Simulation summary

Task: estimate the r²SCAN result for YZrBi (I4/mmm).
Answer: length of lattice vector a 4.334 Å and c lattice constant 16.97 Å

Task: estimate the r²SCAN result for a neutral Ge monovacancy (site 2 of 2) in Mo12PtGe3 (Pmmm) (periodic cell with 32 atoms).
Answer: average outward movement of the atoms coordinating the defect site -0.047 Å and max. displacement of host atoms 0.059 Å

Task: estimate the optB88-vdW result for Sn6Ge2TeSe7 (I4/mmm) (remark: doubtful: it includes the strain energy of another functional's geometry).
Answer: energy relative to the composition-weighted average of Sn3GeTe4 and Sn3GeSe4 in their P4/mmm forms -0.349 meV per atom

Q: What does r²SCAN give for Al-site B in AgAlO2 (P6_3/mmc) (sublattice concentration 1/8)?
A: The length of lattice vector a is 2.896 Å, the c lattice constant is 12.30 Å, the ⟨dNN⟩ (dopant site, 6-fold coordination) is 1.951 Å and the ΔV_atom/V_atom is 0.940 %.

Q: What does HSE give for HfZr2C3(10-10) surface (P-3m1) (5.7 Å slab) (remark: doubtful: it includes the strain energy of another functional's geometry)?
A: The γ_surf is 3.99 J m-2.

Q: What does HISS give for MgRu2Al3(110) surface (P4/mmm) (8.7 Å slab) (remark: doubtful: it includes the strain energy of another functional's geometry)?
A: The γ_surf is 1.98 J m-2.

Task: estimate the r²SCAN+D3(BJ) result for a neutral H interstitial in TiMo3Se8 (P-6m2) (36-atom cell, from the pure elements).
Answer: formation energy E_f 0.04 eV

Task: estimate the PBEsol+DMFT result for Sc3Fe8Ga (R3m).
Answer: long-time d-shell moment in the paramagnet (maximum over sites) 1.022 μB and maximum equal-time d-shell moment 2.018 μB

Task: estimate the MGGAC result for a neutral Pt vacancy (next to 2 Mo and 10 Pt) in MoPt5 (P-62m) (36-atom cell).
Answer: near-Fermi-level density of states (DOS, window half-width ≈ 0.4 eV) 0.915 states/eV per atom

Q: What does HSE give for Be4Si4SbNAs6 (P1)?
A: The calculated Eg is 0.58 eV.

Q: What does SevenNet-0 (machine-learned potential) give for neutral antisite Pt on the Ge sublattice (site 3 of 3) in Pd4PtNiGe3 (P1) (27-atom simulation cell, with respect to the elemental phases)?
A: The formation energy E_f is 1.72 eV.

Q: What does r²SCAN+SOC give for Si-site W in hexagonal Nb5Si3 (sublattice concentration 1/12) (remark: doubtful: it includes the strain energy of another functional's geometry)?
A: The substitutional energy is 2.96 eV.